DFT results

CCSD(T)//PBE0-D3(BJ) gives the gas-phase reaction CaCp2 + H2O → CaCp(OH) + CpH (remark: not checked against measurements) a reaction enthalpy ΔH_r at T = 298 K of 67.9 kJ/mol. one-shot HSE06 on r2SCAN+rVV10 orbitals and geometries predicts that a free-standing (110) film of 8 cation layers cut from polar orthorhombic (Pca21) HfO2 (polar axis c, with 1 × (O added as a peroxide) on each face per 36 Å² cell) (remark: this method missed its lab check; the k-mesh can miss a band edge) has an ionisation energy from the bulk band edge (face with the higher vacuum level) of 9.31 eV and an ionisation energy from the bulk band edge (face with the lower vacuum level) of 7.48 eV. LAK on r2SCAN geometries predicts that an O atom (bonded to 3 Ga at 1.86 to 1.94 Å) in amorphous In-Ga oxide (In:Ga = 1:1) (defect-free, quenched sample 1) (remark: such values missed their lab check; a learned potential made the glass) has a ¹⁷O quadrupolar coupling constant C_Q of 6.11 MHz. r2SCAN gives wurtzite AlN doped with 16.7% In on the cation sites ((0001) film at -2% biaxial strain, one quasi-random Al40In8N48 cell) (remark: not checked against measurements) a clamped static relative permittivity perpendicular to the c axis of 8.10 and a static dielectric constant along c at fixed strain of 9.47. transition-state theory on rev-vdW-DF2//r2SCAN+rVV10 gives methoxo(methyl)bis(methylcyclopentadienyl)hafnium adsorbed on hydroxylated monoclinic ZrO2(-111), with 4.5 bridging OH per nm² (1.33 nm² cell, gas at 10 Pa) (remark: not checked against measurements; includes a rearrangement of the surface) a log10 of the equilibrium fractional coverage by the intact molecule at 250 °C, ignoring reactions of -7.0. HSE06 predicts that Cl on O's site in amorphous InGaZnO4 of low density (4.75 g/cm³) (at an O site originally bonded to Zn at 1.95 Å, Zn at 2.00 Å, Zn at 2.05 Å, In at 2.06 Å, Fermi level at the conduction band minimum, against ½Cl2 and ½O2) (remark: a learned potential made the glass; not checked against measurements; one site in one model; includes a lasting rearrangement of the glass) has an E_f (q = +1) of 1.43 eV and an E_f (q = -1) of 1.72 eV. transition-state theory on r2SCAN+rVV10 predicts that RuO4 adsorbed on a full inhibitor layer of butanal (bound by butanal → C4H7O* + ½ H2; 3.8 per nm²), less one molecule per cell, on clean Ru(0001) surface (1.57 nm² cell, gas at 10 Pa) (remark: not checked against measurements; with estimated vibrations) has a log10 of the equilibrium fractional coverage by the intact molecule at 250 °C, ignoring reactions of 0.0. r2SCAN+rVV10 predicts that a free-standing wurtzite (P6_3mc) ZnO(11-20) slab with 10 cation layers (at +2% biaxial strain, bare) (remark: not checked against measurements; the k-mesh can miss a band edge) has an electron affinity measured from the bulk E_C to the mean of the two surface vacuum levels of 5.16 eV. CCSD(T)//ωB97X-D3(BJ) predicts that ScCl3(C2H4) → ScCl3 + C2H4 (gas phase) (remark: not checked against measurements) has a dissociation energy at 0 K of 0.88 eV. ωB97M-V//ωB97X-D3(BJ) gives the gas-phase dissociation BF3(thf) → BF3 + THF (thf: tetrahydrofuran) (remark: not checked against measurements) a dissociation energy at 0 K of 0.73 eV. rev-vdW-DF2//r2SCAN+rVV10 predicts that tetrakis(dimethylamido)hafnium adsorbed on a full inhibitor layer of 1,2,4-triazole (bound by triazole + OH* → C2H2N3* + H2O; 3.4 per nm²) on amorphous SiO2 surface with an OH density of 4.1 nm⁻² (1.45 nm² cell) (remark: not checked against measurements; one patch of a glass that a learned potential made; the slab has a lower form) has an energy of molecular adsorption, with negative values meaning bound of -0.87 eV. HSE06 predicts that the Al–B complex (AlC–BC) in C in #227 (in its lowest form at each charge) has a lowest diagonal component of the elastic dipole tensor in its principal axes, for charge state -1 and a Fermi level at the valence band edge (positive if it swells the crystal) of 25.3 eV, an intermediate principal value of the elastic dipole tensor (positive = expansive) for charge state -1, Fermi level at the VBM of 37.6 eV and a most positive principal value of the elastic dipole tensor for charge state -1, Fermi level pinned at the VBM (positive for an expansive defect) of 37.6 eV. CCSD(T)//ωB97X-D3(BJ) gives the O–H bond in gas-phase OH (remark: not checked against measurements) a dissociation energy at 0 K of 4.34 eV. r2SCAN ΔSCF on r2SCAN+rVV10 geometries gives an O atom (in C3H7O2; bonded to C, and to Si of the surface) of reacted EtCOOH (turned into C3H7O2 (with H from the slab, on Si)) on hydrogen-passivated Si0.5Ge0.5(100)-2×1 surface (one H on each dimer atom) (coverage 0.82 per nm²) (remark: not checked against measurements; one random arrangement of the alloy; other products may be lower) a core-level O 1s binding-energy shift (relative to O bonded to C in gaseous EtCOOH) of -1.65 eV, an initial-state part of the O 1s shift (relative to O bonded to C in gaseous EtCOOH) of 0.79 eV and a final-state (screening) part of the O 1s shift (relative to O bonded to C in gaseous EtCOOH) of -2.44 eV. harmonic transition-state theory on RPBE//rev-vdW-DF2 gives the surface reaction SiH3N(C(CH3)(NCH(CH3)2))(CH(CH3)2)(ads) → iPr-AMD(ads) + SiH3(ads) on δ-Ni2Si(100) with Ni termination (lattice parameters b < a < c) (iPr-amd: N,N'-diisopropylacetamidinate) (remark: it probably has a faster way to split) a log10 k_fwd (s⁻¹) at 200 °C of -0.4, a log10 k_fwd (s⁻¹) at 300 °C of 1.8, a log10 k_fwd (s⁻¹) at 400 °C of 3.4, a log10 of the backward rate constant in site⁻¹ s⁻¹ at 300 °C and unit coverages of -3.0 and a log10 of the reactive sticking probability at 300 °C of -12.3. r2SCAN+rVV10 predicts that monoclinic (P21/c) ZrO2 with Y on 6.25% of the cation sites and Ta on 6.25% of the cation sites (clamped to the polar phase's (001) plane at 0% biaxial strain, in its own lowest orientation, one quasi-random Zr28Y2Ta2O64 cell) (remark: not checked against measurements) has an energy relative to the polar orthorhombic Pca2_1 film of -24.7 meV per formula unit.